[r²SCAN] Fe4CoAs4 (space group I4/m): formation energy per atom = -0.05 eV per atom
[r2SCAN+rVV10] GdIn₁₃TeSe₂₀ (space group #1): formation energy per atom = -0.74 eV per atom
[r²SCAN] LiTaO₂ (space group #194), neutral V_Ta defect: vacancy-induced change in total magnetic moment = 1 Bohr magnetons
[r2SCAN+rVV10] Ge₁₁TcTe₈Se₄ (space group #156): maximum atomic magnetic moment μ_max = 0.73 Bohr magnetons, spontaneous magnetization = 0.02 T